Computed values

## monoclinic S4 Se1 Sn1 (space group P2/m, No. 10)
optB88-vdW results
hole eff. mass (directional harmonic avg.): 0.540 m₀
isotropic shear modulus μ (Hill approximation): 21.17 GPa
VRH Young's modulus: 53.26 GPa
ν_VRH: 0.258

## cubic At1 Cu1 (space group F4̄3m, No. 216)
r²SCAN results
E_f: -0.21 eV per atom